Simulation summary

compound & space group & case & method & remark & result \\
\hline
amorphous multicomponent oxide with In, Ga and Zn cations in a mole ratio of 1:4:1 & - & Ga atom (neighbours O at 1.82, 1.86 and 1.94 Å; H at 1.56 Å; nearest metal Ga at 3.02 Å; 1.56 Å from the defect) at an O vacancy holding one H (charge +1; as H on metal; the missing O was bonded to 3 Ga; nearest metals Ga at 1.8 Å, Ga at 2.3 Å, Ga at 2.8 Å, Ga at 3.0 Å and Ga at 3.1 Å) & r2SCAN ΔSCF & not checked against measurements; a learned potential made the glass; without the cell's charged background, about 0.2 eV higher per unit of positive charge & Ga 2p chemical shift in binding energy, referenced to the average of all Ga sites in the defect-free film 0.10 eV \\
NaCl-type MgO–CaO superlattice with (110) orientation & - & 2 and 2 cation planes in turn, stress-free, space group Pmmn & HSE06 on r2SCAN+rVV10 geometries & not checked against measurements & calculated energy band gap 6.07 eV \\
low-density non-crystalline InGaZnO$_4$ (mass density 5.24 g/cm³) & - & In atom (neighbours O at 2.15, 2.21, 2.25, 2.30 and 2.48 Å; H at 1.76 Å; nearest metal Zn at 2.91 Å; 1.76 Å from the defect) at an O vacancy holding two H (charge 0; as two H on metals; the missing O was bonded to 2 Ga and 1 Zn; nearest metals Ga at 1.7 Å, Ga at 1.9 Å, Zn at 3.4 Å, In at 3.9 Å and Ga at 4.1 Å) & r²SCAN & not checked against measurements; a learned potential made the glass; with the core hole its sign may differ & In 1s XPS binding energy shift (initial-state approximation) referenced to the mean of all In sites in the defect-free film 0.10 eV; initial-state In 1s core-level binding energy shift relative to the same atom in the defect-free structure -0.45 eV \\
O vacancy at the 180° domain wall on (010) in polar orthorhombic (Pca2₁) HfO$_2$ & - & 3-coordinate O site, defect at (0.25, 0.75, 0.25) of the nonpolar prototype cell, charge state +2, one per 106 Å² of a wall that preserves the tetragonal pattern and polar-layer registry and moves with each O staying in its cation tetrahedron & r2SCAN on r2SCAN+rVV10 geometries & not checked against measurements; a lower form on the path isn't counted; uncorrected for its images' field, which can attract the wall & migration barrier for the domain-wall step through the defect, easier direction 0.057 eV; E$_a$ for the wall step through the defect, harder direction 0.059 eV; overall migration barrier of the domain wall past the defect in the easier direction 0.885 eV; overall energy barrier for the domain wall to pass the defect, harder direction 0.898 eV \\
amorphous In-Ga-Zn oxide (In:Ga:Zn = 1:2:1) & - & O atom (of a hydroxyl; neighbours In at 2.12 Å (which has 6 O), In at 2.31 Å (6 O); H at 0.967 Å; 0.97 Å from the defect) at interstitial H (charge +1; as a hydroxyl; nearest metals In at 2.7 Å, Ga at 2.9 Å, In at 2.9 Å, Ga at 3.2 Å and Ga at 3.3 Å), 1 eV broadening, energy scale calibrated to ZnO's measured peak & r2SCAN with half a core hole & such values missed their lab check; a learned potential made the glass; includes a lasting rearrangement of the glass & energy of the 5th of 5 peaks in the oxygen K-edge X-ray absorption spectrum 546.4 eV \\
wurtzite GaN with Er on 16.7% of the cation sites & - & stress-free, one quasi-random Ga40Er8N48 cell & HSE06 & not checked against measurements & thickness-mode electromechanical coupling coefficient kt² 5.1 % \\
gaseous SnH(SiH3)⁺ & - & doublet, rearranged, cation of: hydrido(silyl)tin & ωB97X-D3(BJ) & - & Hirshfeld charge q(Sn) 0.65 e; Hirshfeld atomic spin population of tin 0.91 \\
loss of one I atom from adsorbed MoOI$_3$ to the Mo(110) surface, leaving MoOI$_2$* and I* & - & - & harmonic transition-state theory on RPBE//rev-vdW-DF2 & the barrier may be too low, as DFT didn't follow the whole path & log10 k$_{fwd}$ (s⁻¹) at 200 °C 10.8; log10 k$_{fwd}$ (s⁻¹) at 300 °C 11.1; log10 k$_{fwd}$ (s⁻¹) at 400 °C 11.3; log10 of the reverse rate coefficient in s⁻¹ per surface site at 300 °C, for unit coverages of the reacting species 8.3 \\
reaction NH$_3$* + O* → NH$_2$* + OH* on the W(110) surface & - & - & harmonic transition-state theory on r2SCAN+rVV10//rev-vdW-DF2 & the same calculation in rev-vdW-DF2 missed its lab check on barriers; a lower minimum lies just before the saddle & log10 of the forward rate constant in s⁻¹ at 200 °C, per site at unit coverages 2.4; log10 of the forward rate constant in s⁻¹ at 300 °C, per site at unit coverages 4.1; log10 of the forward rate constant in s⁻¹ at 400 °C, per site at unit coverages 5.3 \\
one W atom on free-standing graphene with a Stone-Wales defect & - & - & RPBE on r2SCAN+rVV10 geometries & not checked against measurements & cross-layer diffusion barrier starting at the landing site 3.06 eV \\
amorphous In-Ga-Zn oxide (In:Ga:Zn = 4:2:3) & - & O atom (bonded to 3 In and 1 Zn; 3.05 Å from the defect) at interstitial H (charge +1; as a hydroxyl; nearest metals Zn at 2.3 Å, In at 2.6 Å, In at 2.6 Å, Zn at 2.6 Å and In at 3.0 Å) & LAK on r2SCAN geometries & such values missed their lab check; a learned potential made the glass; the structure isn't a minimum in HSE06; includes a lasting rearrangement of the glass & C_Q(¹⁷O) 3.35 MHz \\
adsorbate-free Si(001)-(2x1) & - & band of the Si-H stretch of SiH3 bonded to Si (the higher in wavenumber of 2 such; one mode per cell) at the reacting site after the step Si2H6(g) → Si2H5* + H* (at the two atoms of one dimer (bare Si and bare C)), computational cell 2.4 nm² in area & r2SCAN+rVV10 & the product may have lower forms & mean length of the bonds involved in the stretch 1.486 angstrom; k$_∥$ (Cartesian, interatomic, along the bond) 16.4 eV/Å² \\
gaseous BH2(SMe) & - & name: (methanethiolato)borane & binary-encounter-Bethe (BEB) theory on Hartree-Fock orbitals with an ωB97M-V threshold & not checked against measurements & total electron-impact ionization cross section at 100 eV 8.53 Å²; total electron-impact ionization cross section at 200 eV 6.53 Å²; total electron-impact ionization cross section at 500 eV 3.72 Å²; total electron-impact ionization cross section at 1000 eV 2.23 Å² \\
gaseous triethylphosphine (PEt3) & - & P atom (bonded to 3 C), gas phase, single molecule & HSE06 ΔSCF on r2SCAN+rVV10 geometries & - & P 2p3/2 ionization potential (IP, relative to vacuum, aligned to one experimental line) 135.38 eV; P 2p3/2 CLS relative to P coordinated to 3 H in an isolated PH$_3$ molecule -1.66 eV \\
formation of Mo(NH$_2$)F* and H* from Mo(NH$_3$)F* on the Mo/N-terminated β-Mo$_2$N(001) slab & - & - & rev-vdW-DF2 & this method missed its lab check & activation barrier relative to the adsorbed reactant 0.59 eV \\
HfZrO$_4$ (HZO) & Pc & Sb incorporated on the Hf sublattice (SbHf), polar orthorhombic phase, Hf and Zr in alternate (001) planes, charge -2, spin 1/2, about C1 symmetry, nucleus: Sb with 5 O at 2.04 to 2.45 Å, part of the defect, 3.32 Å from the atom with the most spin & DD-PBE0 on HSE06 geometries & this charge is never the stable one; a lower, rearranged state exists & ¹²¹Sb nuclear quadrupole coupling constant 224 MHz; spin density integrated over the atom's Voronoi cell 0.056 electrons \\
amorphous In-Ga-Zn oxide (In:Ga:Zn = 1:3:2) & - & O atom (bonded to 2 In, 1 Ga and 1 Zn; 2.34 Å from the defect) at interstitial H (charge +1; as a hydroxyl; nearest metals Ga at 2.4 Å, Zn at 2.6 Å, In at 2.6 Å, Ga at 2.7 Å and Zn at 2.9 Å) & HSE06 on r2SCAN geometries & such values missed their lab check; a learned potential made the glass; the sign means little, as η is near 1 & C_Q(¹⁷O) -3.37 MHz \\
amorphous Si$_2$N$_2$O with surface coverages of 1.7 nm⁻² for NH$_2$, 3.4 nm⁻² for OH and 3.4 nm⁻² for NH & - & aniline adsorbed, 1.18 nm² of surface per supercell & transition-state theory on rev-vdW-DF2//r2SCAN+rVV10 & not checked against measurements; one patch of a glass that a learned potential made; the slab has a lower form & Arrhenius activation energy of molecular desorption at 250 °C 0.64 eV; log10 of the molecular desorption rate constant in s⁻¹ at 150 °C 9.6; log10 of the molecular desorption rate constant in s⁻¹ at 250 °C 11.0; log10 of the molecular desorption rate constant in s⁻¹ at 350 °C 12.0; log10 of the molecular desorption rate constant in s⁻¹ at 450 °C 12.7 \\
chlorine-terminated Si(001)-2×1 surface & - & reaction SiH4(g) + Cl* → SiH3* + HCl(g) (exchange with a surface group; the two bonds swap partners) at a surface Ge atom next to Ge, slab model with a 2.36 nm² lateral cell & ωB97M-V//r2SCAN+rVV10 & not checked against measurements & adsorption energy prior to reaction, negative for binding -0.16 eV \\
stack of MoS2, WS2 and WS2 (bottom to top) in AbA BcB AbA stacking & - & stacking notation starts at the bottom, capitals mark anions, common in-plane lattice imposed on the layers & r2SCAN+rVV10 & not checked against measurements & proportion of the conduction-band-edge state localised in layer 2 from the bottom 0.00 %; proportion of the conduction-band-edge state localised in layer 3 from the bottom 0.00 % \\
wurtzite GaN with Mg on 16.7% of the cation sites and Si on 16.7% of the cation sites & - & (0001) film at +2% biaxial strain, one quasi-random Ga32Mg8Si8N48 cell, single domain & r2SCAN+rVV10 & not checked against measurements & elastic modulus C11 308 GPa; elastic modulus C12 101 GPa; elastic modulus C13 93 GPa; elastic modulus C33 319 GPa; elastic modulus C44 99 GPa \\
reaction Ru(C6H6)(chd)* → Ru(cyclo[CCHCHCHCHCH])(chd)* + H* on Ru(10-15) & - & chd: 1,3-cyclohexadiene & rev-vdW-DF2 & this method puts whole depositions too far uphill & surface reaction energy ΔE, each adsorbate in its own cell -1.94 eV \\
SiF$_3$ on hydroxylated α-Al$_2$O$_3$(0001) with 15.3 bridging OH per nm² & - & not dissociated, surface concentration 0.73E14 cm-2 & r2SCAN+rVV10 & - & Q$_{Bader}$(adsorbate), net 0.00 e; ΔE$_{vac}$ on adsorption 1.04 eV; absolute value of the Hirshfeld magnetic moment on the adsorbate 0.68 μ_B \\
Ga dangling-bond centre with two As and one O neighbours near the interface of Al$_2$O$_3$ and cation-terminated In$_{0.5}$Ga$_{0.5}$As(001) & - & 0.5 Å into the In0.5Ga0.5As from interface 1, the upper cation-terminated (001) face of In0.5Ga0.5As against Al2O3, total charge +1, reaction: Ga-H + H on an anion → bare Ga + H2 & r2SCAN + harmonic transition-state theory & one path at one site in one model; only H's modes are counted, with one too many at the saddle; no tunnelling; not checked against measurements & H/D KIE for the forward step at 125 °C 2.0; H/D KIE for the forward step at 400 °C 1.4; deuterium kinetic isotope effect (k$_H$/k$_D$) for the backward reaction at 125 °C 1.1; deuterium kinetic isotope effect (k$_H$/k$_D$) for the backward reaction at 400 °C 1.2 \\